Crystal & Space group & Theory & Mixing energy relative to Ga$_3$Al$_2$BAs$_6$ and In$_3$Al$_2$BAs$_6$ in the Cm structure [meV/atom] \\
\hline
monoclinic Al$_2$As$_6$BGaIn$_2$ & Cm & GGA-PBEsol & -12.79 \\